Simulation summary

Q: What does LAK on r2SCAN geometries give for In2O3 (Ia-3) with Mn on 3.12% of the In sites (9.5×10²⁰ cm⁻³) (periodic array of neutral dopants, site beside 6 O, at the undoped r2SCAN lattice, site symmetry 2, no spin-orbit coupling) (remark: not checked against measurements; another form is close in energy, and other methods may prefer it)?
A: The mean energy of the majority-spin Mn d level in the conduction band relative to the VBM is 2.71 eV, the lower band edge of the majority-channel Mn d resonance in the conduction band with respect to the VBM is 2.69 eV, the maximum energy of the majority-spin Mn d-like conduction-band resonance above E_VBM is 2.73 eV, the filling fraction of the majority-spin Mn d state in the conduction band is 0.0 % and the percentage of the majority-spin Mn d level in the conduction band residing on Mn is 61 %.